Computed values

HSE06@PBE predicts that a 2D sheet of Ge₂SbBiS₅ (space group P3m1, trigonal) (1-layer slab) has a calculated direct band gap of 1.131 eV.
PBEsol predicts that a neutral Zn vacancy (site 2 of 2) in MgZnO2 (space group P3m1) (32-atom cell) has an avg. 1NN radial relaxation around the defect (+ outward, − inward) of 0.174 angstrom and a maximum change in position of a host atom of 0.228 angstrom.
PBE predicts that BiRb₃(0001) surface (space group P6₃/mmc, hexagonal) (slab thickness = 17.4 Å) has an electron affinity χ of 2.15 eV.
HSE06@PBE gives SnGeSiN₄(010) surface (space group P2₁/m, monoclinic) (slab thickness = 4.7 Å) an electron affinity χ of 5.46 eV.
MACE-MPA-0 (machine-learned potential) gives the (100) surface of WIrO4 (space group Cmmm) (6.6 Å film) a surface energy γ of 1.07 J/m^2.
r2SCAN+D3(BJ) gives a neutral missing Ti atom (v(Ti)) in a sheet of ordered Hf₀.₅Ti₀.₅Te₂ (supercell size: 36 atoms, reference: pure elements) (remark: doubtful: it includes the strain energy of another functional's geometry) a defect formation energy of 4.15 eV.
PBE+D3(BJ) gives Ga₁₂SbTe₈Se₃ (space group Cm, monoclinic) (closely spaced impurity pair) (remark: doubtful) a pair interaction energy (negative = attractive) of -0.025 eV.
r²SCAN gives the (010) surface of TiIrSi2 (space group Pmc21) (13.9 Å film) an avg. NN distance r_NN of 2.396 angstrom, a z_max − z_min of the slab's atomic positions of 13.41 angstrom and a shortest interatomic distance of 2.308 angstrom.
PBE gives a substitutional H impurity at the O site (H(O)) (next to 3 In and 1 Zn) in InGaZnO₄ (indium gallium zinc oxide) (space group R3m, rhombohedral) (site fraction 1/16) a cell length a of 3.380 angstrom, a unit-cell parameter c of 26.10 angstrom, an average of the 4 shortest interatomic distances from the doping site of 2.246 angstrom and a ΔV/V (per-atom volumes) of 1.374 %.
LAK predicts that HgGeSe2 (space group Pmn21) has a directional harmonic mean hole mass ⟨1/m_h*⟩⁻¹ of 0.424 m₀.
SevenNet-l3i5 (machine-learned potential) predicts that Se substituting for P in BaPtP (space group P213) (1 in 16) has a substitutional energy of -0.27 eV.
PBEsol gives As substituting for O (next to 1 Cd, 1 Mg and 2 Zn) in MgCd2ZnO4 (space group Pm) (6.25% As) a calculated widest DOS gap near the Fermi level E_F of 0.369 eV and a calculated gap between the highest occupied and lowest unoccupied levels of 0.032 eV.
PBEsol predicts that AlGaInN₃(001) surface (space group P2₁, monoclinic) (slab thickness = 4.9 Å) has a calculated direct band gap of 1.306 eV.
PBE gives a neutral Zr vacancy (site 2 of 2) in HfZr3O8 (space group I-42m) (24-atom cell, from the pure elements) (remark: doubtful: it includes the strain energy of another functional's geometry) a defect formation energy of 16.37 eV.
PET-OMat-S (machine-learned potential) gives a neutral missing As atom (v(As)) (site 3 of 3) in AlGa₂As₃ (space group P4̄m2, tetragonal) (supercell size: 24 atoms, reference: pure elements) a defect formation energy of 2.71 eV.
r²SCAN predicts that substitutional Ta (Ta(Sc)) in fcc scandium (site fraction 1/27) has a substitutional energy of 0.41 eV.